orthorhombic silver indium disulfide, (210) surface by r²SCAN+rVV10 (remark: perhaps lowered by a distortion) → surface energy γ 0.58 J/m^2